Simulation summary

α-cristobalite SiO2(101) with 4.9 Q3 silanols (single Si-OH) per nm², reaction O-H* + V(NEtMe)4 → O-V(NEtMe)3* + HNEtMe (first ligand exchange), 1.63 nm² simulation cell by r2SCAN+rVV10 (remark: this method missed its lab check on barriers; a barrierless path may exist; a higher saddle may lie on the way; the saddle covers only a later part of the step) → activation barrier (from the start of the path) 0.08 eV, transition-state energy (relative to the separated reactants) -1.18 eV